Bi1 Sb1 Se1 Te2 (R3m, #160) (at a pressure of 3 GPa) was studied in TASK, where its calculated E_g (direct) equals 0.370 eV. GeSiO4 (I41md) (+1% uniaxial strain along [110]) was studied in HSE06@PBE, where its calculated E_g (direct) equals 4.968 eV. Hf1 O5 W1 (Pm, #6) (sheared by +2.4% between the [010] and [001] axes) was studied in HSE06@PBE, where its calculated E_g (direct) equals 3.495 eV. Br1 Cl3 In4 (P4/mmm, #123) (at a pressure of 4.5 GPa) was studied in PBEsol, where its calculated E_g (direct) equals 0.283 eV.